We ran r2SCAN on the recoil ejection of Co from the surface of clean (0001)-oriented cobalt surface (θ = 0° kick along the outward normal to the uppermost atom (Co, 9 Co-Co bonds), 0.63 nm² cell, 0 K) and found that its mean d_Co-Co to the surface prior to the kick is 2.44 Å, its Bader partial charge on the recoil cobalt atom before it is kicked is -0.02 e and its mean Bader charge on the bonded Co neighbors before the kick is -0.01 e.